We ran DFT-HSE06 on substitutional Co on the Ti site (Co_Ti) in rutile TiO2 (charge -1, spin 2, about D2h symmetry, nucleus: Ti with 6 O at 1.94 to 1.99 Å, 3.55 Å from the atom with the most spin, mean of 4 alike) (remark: not checked against measurements; the ground state is unsure) and found that its ⁴⁷Ti QCC is -19.6 MHz and its asymmetry parameter of the electric-field-gradient (EFG) tensor is 0.52.